{"compound": "TaNiIr2", "space_group": "P4/mmm", "method": "r2SCAN meta-GGA", "mean Bader basin volume (Ta) [Å³]": 11.5, "mean Bader basin volume (Ni) [Å³]": 10.7, "mean Bader basin volume (Ir) [Å³]": 17.0}